DFT results

Q: What does the study of a molecule's splitting in DFT (r²SCAN, on a path from the gas that only a learned potential relaxed) give for trigonal Sc9Al3N2(0001) (space group P-3m1) (remark: on (0001))?
A: The kinetic barrier to dissociative adsorption of H2 gas with the r2SCAN meta-GGA is 0 eV.

Task: estimate the HSE06 hybrid DFT result for monoclinic Ca7Ti8SnO24 (space group Cm) (spin-paired calculation).
Answer: volume per atom 11 A^3/atom

Q: What does r2SCAN meta-GGA give for trigonal In2BiTe (space group P-3m1)?
A: The E_form is -0.2 eV atom⁻¹.

Q: What does r2SCAN meta-GGA give for monoclinic GaMoO2 (space group P2/c)?
A: The max. atomic moment is 0.43 μ_B, the μ0M is 0.00 T and the magnitude of the spin polarisation P at the Fermi energy is 0.00 %.

Q: What does r2SCAN meta-GGA give for GdHg2 (space group P6/mmm)?
A: The volume per atom is 24 A^3/atom.

Q: What does r2SCAN meta-GGA give for orthorhombic RbDyMgSe3 (space group Cmcm)?
A: The volume per atom is 30 A^3/atom.

Task: estimate the r²SCAN+rVV10 result for triclinic LiAlMo2O8 (lithium aluminum molybdate) (space group P-1).
Answer: electron density-of-states effective mass 14.69 m_0, valence-band DOS effective mass 9.32 m_0, minimum CB to CB+1 separation ΔE_min around the CBM 0.04 eV, effective electron mass mn* in the direction of lowest mass 11.90 m_0, heaviest principal electron mass 38.85 m_0 and energy of the lowest opposite-spin conduction state above the conduction band minimum 0.00 eV

Q: What does HSE06 hybrid DFT give for monoclinic Cu2GaAlSe2S2 (space group C2)?
A: The calculated smallest valence-to-conduction band separation at the same k-point is 2.18 eV and the calculated band gap with SOC is 2.15 eV.